r2SCAN run on Mo2 Ta3 W1 in Amm2, neutral tungsten-on-tantalum antisite defect (next to 4 Mo, 6 Ta and 4 W), supercell of 24 atoms finished: density of states within about 0.4 eV of the Fermi energy = 0.620 states/eV per atom
PBEsol run on ordered W₀.₅Mo₀.₅N(112̄0) surface in P3m1, 8.7 Å thick finished: work function φ = 4.2 eV